Calculated properties

* Mg$_2$BPN$_4$ (space group I$\bar{4}$, #82): DFT-r2SCAN formation energy per atom -1.0 eV per atom